Within MACE-MPA-0 (machine-learned potential), orthorhombic GeH<sub>2</sub> (space group No. 62) (remark: doubtful: it relaxed to a cell whose proportions differ from the given one's by over 8%) is found to have a cell volume per atom of 14 A^3/atom.

BaCa2Pb (space group Cmcm) was studied in HSE06, where its cell volume per atom equals 41 A^3/atom.

monoclinic In<sub>2</sub>Al<sub>2</sub>Ga<sub>2</sub>Te<sub>5</sub>Se (space group No. 8) (+3% uniaxial strain along [010]) was studied in r²SCAN+D3(BJ), where its cell volume per atom equals 32 A^3/atom.

tetragonal SnCd<sub>3</sub>Se<sub>4</sub> (space group No. 139) was studied in SOGGA11, where its cell volume per atom equals 24 A^3/atom.

Within r²SCAN+rVV10, α-NiMoO<sub>4</sub> (+0.8% biaxial strain in the (100) plane) is found to have a cell volume per atom of 12 A^3/atom.

Within PBEsol, trigonal Li<sub>2</sub>WF<sub>6</sub> (space group No. 149) is found to have a cell volume per atom of 11 A^3/atom.

Within rev-vdW-DF2, cubic VCu (space group No. 221) is found to have a cell volume per atom of 13 A^3/atom.

Within MACE-MPA-0 (machine-learned potential), trigonal Hg<sub>3</sub>Zn<sub>5</sub>S<sub>6</sub>Se<sub>2</sub> (space group No. 156) (+0.8% biaxial strain in the (0001) plane) is found to have a cell volume per atom of 24 A^3/atom.